[r2SCAN+U+rVV10] KMoCl₅ (potassium molybdenum chloride) [C2/c]: energy of formation = -1.37 eV/atom